First-principles data

Formula  Symmetry  Case  Method  Result
β-gallium oxide  -  vanadium at the Ga position, on the 4i site with 6 O neighbours at a mean 2.00 Å  DD-RSH-CAM  dNN(V–O) at q = +2 1.68 angstrom; Δr(V) from the lattice site, q = +2 0.19 angstrom; dNN(V–O) at q = +1 1.85 angstrom; Δr(V) from the lattice site, q = +1 0.02 angstrom; dNN(V–O) at q = 0 1.95 angstrom; Δr(V) from the lattice site, q = 0 0.02 angstrom
alpha-tin monoxide  -  vanadium at the Sn position  DD-RSH-CAM  dNN(V–O) at q = 0 2.00 angstrom; Δr(V) from the lattice site, q = 0 0.51 angstrom
ferroelectric orthorhombic zirconia  -  vanadium at the Zr position  DD-RSH-CAM  dNN(V–O) at q = +1 1.64 angstrom; Δr(V) from the lattice site, q = +1 0.21 angstrom; dNN(V–O) at q = 0 1.71 angstrom; Δr(V) from the lattice site, q = 0 0.27 angstrom; dNN(V–O) at q = -1 2.02 angstrom; Δr(V) from the lattice site, q = -1 0.12 angstrom
ZnInGaO4  R3m  vanadium (V, which isn't a vacancy) on In's site  DD-RSH-CAM  dNN(V–O) at q = +2 1.71 angstrom; Δr(V) from the lattice site, q = +2 0.28 angstrom; dNN(V–O) at q = +1 1.91 angstrom; Δr(V) from the lattice site, q = +1 0.03 angstrom; dNN(V–O) at q = 0 2.07 angstrom; Δr(V) from the lattice site, q = 0 0.01 angstrom